Within WC, orthorhombic InYSe2 (space group Cccm) is found to have a DOS within ~0.2 eV of E_F of 0.338 states/eV per atom.
Ti2NbN3 (space group Immm) was studied in WC, where its DOS within ~0.2 eV of E_F equals 0.433 states/eV per atom.
Within optB88-vdW, orthorhombic Ca2In (space group Cmc21) (remark: doubtful) is found to have a DOS within ~0.2 eV of E_F of 0.545 states/eV per atom.
tetragonal Ta4Ni (space group I4/m) (lattice parameters set to Ta4Pd values) was studied in HISS, where its DOS within ~0.2 eV of E_F equals 0.801 states/eV per atom.
tetragonal Mn5In2Al (space group I4/mmm) was studied in LDA, where its DOS within ~0.2 eV of E_F equals 1.008 states/eV per atom, its spin polarization around the Fermi energy equals 3.70 % and its maximum local spin moment equals 2.099 μ_B.
Within r2SCAN, orthorhombic Pb2SnHgTe4 (space group Cmmm) is found to have a DOS within ~0.2 eV of E_F of 0.259 states/eV per atom.
Within rVV10, tetragonal Ca2NiLi3Ga4 (space group P-4m2) is found to have a DOS within ~0.2 eV of E_F of 0.576 states/eV per atom.
D1a WNi4 (lattice parameters set to MnNi4 values) was studied in HSE06, where its DOS within ~0.2 eV of E_F equals 0.526 states/eV per atom.
Within WC, tetragonal ZrTiSi (space group I4/mmm) is found to have a DOS within ~0.2 eV of E_F of 0.881 states/eV per atom.
cubic W6NiGa (space group Pm-3) (biaxially strained by +1.2% in the (110) plane) was studied in LAK, where its DOS within ~0.2 eV of E_F equals 0.530 states/eV per atom.
rhombohedral CrP2Se6 (space group R3) was studied in r2SCAN, where its DOS within ~0.2 eV of E_F equals 0.476 states/eV per atom, its spin polarization around the Fermi energy equals 88.55 % and its maximum local spin moment equals 2.944 μ_B.
Within HSE06, orthorhombic WCoFe6 (space group Fmmm) is found to have a DOS within ~0.2 eV of E_F of 0.504 states/eV per atom, a spin polarization around the Fermi energy of -23.11 % and a maximum local spin moment of 2.994 μ_B.
Within r2SCAN, Ta2Ni3 (space group P4/nmm) (+1% biaxial strain in the (001) plane) is found to have a DOS within ~0.2 eV of E_F of 0.446 states/eV per atom, an E_strained − E_unstrained of 3.064 meV/atom and an average of the two in-plane principal stresses (tension taken as positive) of 3.663 GPa.
La2Pd3CuGa4 (space group P-4m2) (-0.8% uniaxial strain along [100]) was studied in PBEsol (remark: doubtful), where its DOS within ~0.2 eV of E_F equals 0.629 states/eV per atom and its E_strained − E_unstrained equals 0.362 meV/atom.
Within LAK, hexagonal Sc2S (space group P63mc) (at 3 GPa) is found to have a DOS within ~0.2 eV of E_F of 0.859 states/eV per atom.
SnZrMoSe6 (space group P3m1) was studied in optB88-vdW, where its DOS within ~0.2 eV of E_F equals 0.284 states/eV per atom.
tetragonal MnCu5P (space group P4/mmm) was studied in SCAN, where its DOS within ~0.2 eV of E_F equals 0.378 states/eV per atom, its spin polarization around the Fermi energy equals -8.97 % and its maximum local spin moment equals 3.988 μ_B.
orthorhombic MnFe3 (space group Pmma) was studied in HSE06, where its DOS within ~0.2 eV of E_F equals 0.362 states/eV per atom, its spin polarization around the Fermi energy equals -46.48 % and its maximum local spin moment equals 3.578 μ_B.
Within r²SCAN-L, hexagonal La3IrNi2Pb3 (space group P-62m) (biaxially strained by -0.75% in the (0001) plane) is found to have a DOS within ~0.2 eV of E_F of 0.489 states/eV per atom.
Cu3Au-type Ni3In was studied in HISS, where its DOS within ~0.2 eV of E_F equals 0.294 states/eV per atom, its spin polarization around the Fermi energy equals -7.39 % and its maximum local spin moment equals 0.580 μ_B.
Within HSE06, tetragonal Rh2CoGe (space group I4/mmm) (lattice parameters set to Rh2CoSn values) is found to have a DOS within ~0.2 eV of E_F of 0.298 states/eV per atom, a spin polarization around the Fermi energy of 4.30 % and a maximum local spin moment of 2.370 μ_B.
Within HLE17, CrNi7 (space group P4/mmm) is found to have a DOS within ~0.2 eV of E_F of 1.389 states/eV per atom and a spin polarization around the Fermi energy of -37.68 %.
CaBi2NbO6 (space group R3) was studied in LDA, where its DOS within ~0.2 eV of E_F equals 0.216 states/eV per atom.
Within MS1, tetragonal CuAuSn (space group I4/mmm) (uniaxial strain ε = +3.6% along [100]) is found to have a DOS within ~0.2 eV of E_F of 0.302 states/eV per atom.